Task: estimate the HSE06+D3 result for orthorhombic xenon (Xe) in Fmmm.
Answer: calculated bandgap 7.31 eV
In experiments on Xe (fcc, Fm-3m), the band gap is 9.3 eV.

Task: estimate the LDA result for tetragonal ScMnGa in P4/nmm.
Answer: volume per atom 15.7 Å3/atom